When BaCa2Ti3O9 in Cmmm is calculated with DFT-PBE, the mean electron mass is 0.57 m_e.

When CaPtO2 in R-3m, no. 166 is calculated with DFT-PBEsol, the volume is 14.9 Å³/atom.